When P substituting for Ru at the Σ7 (321)[-111] symmetric tilt grain boundary in CsCl-type RuAl (substituting for Ru 1.1 Å from the boundary plane, one solute atom per 1.00 nm²) is calculated with r²SCAN (remark: not checked against measurements), the segregation energy from a substitutional site in bulk RuAl (negative if bound) is -1.27 eV.
We ran r²SCAN on Cu substituting for Al at the coincidence interface of RuAl(110) with O-terminated α-quartz SiO2(0001) (one solute atom per 1.26 nm², matched at 10:6 surface cells, rotated by 0°, SiO2 strained by 1.1% and -1%) (remark: not checked against measurements; an idealized interface, with no sites tried inside the SiO2; the partner has distorted; may not be fully relaxed; the host has moments that may be an artifact; the interface was relaxed in a higher electronic state) and found that its segregation energy from a substitutional site in bulk RuAl (negative if bound) (most stable site) is -0.76 eV.
When Mn substituting for Ru at the coincidence interface of RuAl(110) with Ta-terminated WC-type TaN(0001) (substituting on the most compressed Ru site, one solute atom per 1.51 nm², matched at 6:10 surface cells, rotated by 24.7°, TaN strained by 1.6% and -0.5%) is calculated with r²SCAN (remark: not checked against measurements; an idealized interface, with no sites tried inside the TaN), the segregation energy from a substitutional site in bulk RuAl (negative if bound) is 0.47 eV.
We ran r²SCAN on Si substituting for Ru at the coincidence interface of RuAl(110) with Si-terminated 3C-SiC(111) (most compressed Ru site, solute density 1/1.64 nm⁻², coincidence cell 13:20, twist 16.1°, ε(SiC) = 0.8%, -1.3%) (remark: not checked against measurements; an idealized interface, with no sites tried inside the SiC; the host has moments that may be an artifact) and found that its segregation energy from a substitutional site in bulk RuAl (negative if bound) is 0.27 eV.